{"formula": "HfTi2NbN4", "sg": "P4mm", "case": "Cr substituting for Ti (site 1 of 2), 1 in 8", "xc": "GGA-PBEsol", "remark": "doubtful", "total magnetization of the cell [Bohr magnetons]": 1.402}
{"formula": "NaNiSO4F", "sg": "No. 15", "case": "substitutional Ca on the Na site, 1 out of 4", "xc": "WC", "remark": "not the ground state", "total magnetization of the cell [Bohr magnetons]": 7, "largest on-site spin moment [Bohr magnetons]": 1.510}
{"formula": "CsC", "sg": "No. 62", "case": "substitutional B on the C site (6-fold site), 1 out of 16", "xc": "r²SCAN", "total magnetization of the cell [Bohr magnetons]": 1, "largest on-site spin moment [Bohr magnetons]": 0.172}
{"formula": "ScVF6", "sg": "Fm-3m", "case": "neutral Sc vacancy, 32-atom cell", "xc": "r2SCAN+rVV10", "total magnetization of the cell [Bohr magnetons]": 5, "largest on-site spin moment [Bohr magnetons]": 1.649}